Calculated properties

Crystal & Symmetry & Theory & avg. 1NN shell distance (Rh site) [Å] \\
\hline
Rh₆Al₅Ga₃ & Pm, #6 & r²SCAN & 2.689 \\
Rh₂NiCu₂Al₅ & Cm, #8 & r²SCAN & 2.625 \\